{"formula": "PaGe(100)", "sg": "Fm-3m, #225", "xc": "r2SCAN", "specific surface energy [J/m2]": 1.17}
{"formula": "GdGaO3(001)", "sg": "Pnma, #62", "xc": "r2SCAN", "specific surface energy [J/m2]": 1.49}